DFT results

| formula | case | theory | remark | defect level (+2/+1) above EV of a-InGaZn4O7 [eV] |
|---|---|---|---|---|
| O vacancy near the amorphous Al2O3/amorphous InGaZn4O7 interface | mixed Al/Zn coordination (2 Al, 2 Zn), 0.1 Å inside a-Al2O3 from interface 1 | TASK | one site in one model; one charge is only metastable; a nearby site is lower; a lower state of another sort isn't counted; not converged with the cell's size; a lower structure may be missing; the same calculation in HSE06 missed its lab check | 2.64 |